Calculated properties

RuCoSi$_{2}$ in P4/mmm, lattice fixed to that of RuCoAl$_{2}$ by DFT (PBEsol) -> density of states within about 0.2 eV of the Fermi energy 0.618 states/eV per atom, ⟨v$_{F}$⟩ 3.093 10⁵ m/s, polycrystalline shear modulus in the Voigt-Reuss-Hill approximation 57.83 GPa, modulus of elasticity (Hill average) 156.4 GPa, C$_{11}$ 303.2 GPa, C$_{12}$ 120.2 GPa
AuCu3-type YIn3 in Pm-3m, at 6 GPa by DFT (PBE) -> density of states within about 0.2 eV of the Fermi energy 0.443 states/eV per atom
hcp Mg by DFT-LDA -> density of states within about 0.2 eV of the Fermi energy 0.432 states/eV per atom, unscreened plasma energy averaged over polarisation directions 7.872 eV, in-plane Drude plasma frequency 7.651 eV, ħω_p,c 8.296 eV, ρ × λ (directional average) 9.320 10⁻¹⁶ Ω m², basal-plane ρλ 9.694 10⁻¹⁶ Ω m²
In$_{2}$NSb in R3m by DFT (PBE) -> density of states within about 0.2 eV of the Fermi energy 0.324 states/eV per atom
Li$_{2}$PtGa in F-43m by DFT-LDA -> density of states within about 0.2 eV of the Fermi energy 0.327 states/eV per atom, ⟨v$_{F}$⟩ 8.896 10⁵ m/s
MnP-type PtSi by DFT (PBEsol) -> density of states within about 0.2 eV of the Fermi energy 0.225 states/eV per atom, polycrystalline shear modulus in the Voigt-Reuss-Hill approximation 76.23 GPa, modulus of elasticity (Hill average) 202.6 GPa, isotropic Poisson ratio (VRH) 0.329, longitudinal wave velocity of the polycrystalline aggregate 4.899 km/s, polycrystalline shear wave velocity 2.475 km/s
hexagonal close-packed Y by DFT (PBE) -> density of states within about 0.2 eV of the Fermi energy 1.995 states/eV per atom, ⟨v$_{F}$⟩ 2.558 10⁵ m/s
epsilon-Ti2N in P42/mnm, +2.4% uniaxial strain along [110] by DFT (PBEsol) -> density of states within about 0.2 eV of the Fermi energy 0.485 states/eV per atom, unscreened plasma energy averaged over polarisation directions 3.764 eV, ρ × λ (directional average) 13.02 10⁻¹⁶ Ω m², ΔE vs. the undeformed cell 7.819 meV/atom, uniaxial stress σ (positive in tension) 8.527 GPa
niccolite (NiAs), under uniaxial strain of -1.5% in the [0001] direction by DFT (PBEsol) -> density of states within about 0.2 eV of the Fermi energy 0.575 states/eV per atom, ⟨v$_{F}$⟩ 5.597 10⁵ m/s, unscreened plasma energy averaged over polarisation directions 6.561 eV, in-plane Drude plasma frequency 6.579 eV, ħω_p,c 6.527 eV, ρ × λ (directional average) 7.887 10⁻¹⁶ Ω m²
anti-CdI2-type Ti$_{2}$O in P-3m1 by DFT (PBE) -> density of states within about 0.2 eV of the Fermi energy 0.365 states/eV per atom, ⟨v$_{F}$⟩ 3.655 10⁵ m/s
NbO in Pm-3m by DFT-LDA -> density of states within about 0.2 eV of the Fermi energy 0.373 states/eV per atom
fluorite-type PtGa2 in Fm-3m by DFT (PBE) -> density of states within about 0.2 eV of the Fermi energy 0.376 states/eV per atom, ⟨v$_{F}$⟩ 10.60 10⁵ m/s
rock-salt TiN in Fm-3m by r2SCAN meta-GGA -> density of states within about 0.2 eV of the Fermi energy 0.409 states/eV per atom, ⟨v$_{F}$⟩ 7.266 10⁵ m/s, unscreened plasma energy averaged over polarisation directions 7.860 eV, ρ × λ (directional average) 6.015 10⁻¹⁶ Ω m² [observed: plasma energy 7 eV]
CrB-type CaSi in Cmcm by DFT (PBE) -> density of states within about 0.2 eV of the Fermi energy 0.453 states/eV per atom
B20 PtAl by DFT (PBE) -> density of states within about 0.2 eV of the Fermi energy 0.184 states/eV per atom
BaSi in Cmcm by r2SCAN meta-GGA -> density of states within about 0.2 eV of the Fermi energy 0.244 states/eV per atom
NaZnGe in P4/nmm, lattice fixed to that of NaAlGe by optB88-vdW -> density of states within about 0.2 eV of the Fermi energy 0.406 states/eV per atom
TiRh2In in Fm-3m by DFT-LDA -> density of states within about 0.2 eV of the Fermi energy 0.912 states/eV per atom, ⟨v$_{F}$⟩ 2.471 10⁵ m/s
AlB2-type YB$_{2}$ in P6/mmm, biaxial ε$_{∥}$ = +1.5%, (10-10) plane by DFT (PBE) -> density of states within about 0.2 eV of the Fermi energy 0.330 states/eV per atom, ⟨v$_{F}$⟩ 5.998 10⁵ m/s
YPb3 in Pm-3m, on the lattice of YIn3 by DFT-LDA (remark: doubtful) -> density of states within about 0.2 eV of the Fermi energy 0.467 states/eV per atom, ⟨v$_{F}$⟩ 6.687 10⁵ m/s
HfTiN2 in R3m, on the lattice of HfZrN2 by DFT (PBEsol) -> density of states within about 0.2 eV of the Fermi energy 0.444 states/eV per atom, ⟨v$_{F}$⟩ 4.364 10⁵ m/s, unscreened plasma energy averaged over polarisation directions 4.198 eV, in-plane Drude plasma frequency 4.182 eV, ħω_p,c 4.230 eV, ρ × λ (directional average) 13.72 10⁻¹⁶ Ω m²
WC-type TaN, [0001] axis strained by +4.5%, remaining dimensions unchanged by r²SCAN+SOC -> density of states within about 0.2 eV of the Fermi energy 0.019 states/eV per atom, ΔE vs. the undeformed cell 53.84 meV/atom, uniaxial stress σ (positive in tension) 34.12 GPa
CoPtNiAl$_{3}$ in P4mm by DFT (PBEsol) -> density of states within about 0.2 eV of the Fermi energy 0.489 states/eV per atom, polycrystalline shear modulus in the Voigt-Reuss-Hill approximation 75.19 GPa, modulus of elasticity (Hill average) 199.3 GPa, C$_{11}$ 262.6 GPa, C$_{12}$ 138.2 GPa, C$_{13}$ 171.5 GPa
TiRu$_{2}$Ta in P4/mmm by DFT (PBE) -> density of states within about 0.2 eV of the Fermi energy 0.883 states/eV per atom, ⟨v$_{F}$⟩ 3.259 10⁵ m/s
gamma-TiAl in P4/mmm by r2SCAN meta-GGA -> density of states within about 0.2 eV of the Fermi energy 0.781 states/eV per atom, ⟨v$_{F}$⟩ 4.149 10⁵ m/s, unscreened plasma energy averaged over polarisation directions 5.009 eV, in-plane Drude plasma frequency 5.207 eV, ħω_p,c 4.588 eV, ρ × λ (directional average) 9.123 10⁻¹⁶ Ω m²
A15 Mo$_{3}$Ga, lattice fixed to that of Mo$_{3}$Al by DFT (PBE) -> density of states within about 0.2 eV of the Fermi energy 0.475 states/eV per atom
B1 ScS by DFT-LDA -> density of states within about 0.2 eV of the Fermi energy 0.511 states/eV per atom, ⟨v$_{F}$⟩ 7.424 10⁵ m/s
NaAlSi in P4/nmm by r2SCAN meta-GGA -> density of states within about 0.2 eV of the Fermi energy 0.095 states/eV per atom
TaVC$_{2}$ in P-6m2, lattice fixed to that of TaNbC$_{2}$ by WC -> density of states within about 0.2 eV of the Fermi energy 0.812 states/eV per atom, ⟨v$_{F}$⟩ 2.661 10⁵ m/s, spin polarization around the Fermi energy 3.79 %, highest spin moment of any atom 0.613 μB
MgAu in P4/nmm, lattice fixed to that of TiAu by DFT (PBEsol) -> density of states within about 0.2 eV of the Fermi energy 0.310 states/eV per atom, ⟨v$_{F}$⟩ 9.624 10⁵ m/s, unscreened plasma energy averaged over polarisation directions 7.938 eV, in-plane Drude plasma frequency 8.163 eV, ħω_p,c 7.467 eV, ρ × λ (directional average) 9.026 10⁻¹⁶ Ω m²
Ti$_{2}$RuCu in P4/mmm by PBE+SOC -> density of states within about 0.2 eV of the Fermi energy 0.975 states/eV per atom, ⟨v$_{F}$⟩ 2.553 10⁵ m/s
LaRu$_{2}$ in Fd-3m, lattice fixed to that of LaAl$_{2}$ by SCAN -> density of states within about 0.2 eV of the Fermi energy 1.396 states/eV per atom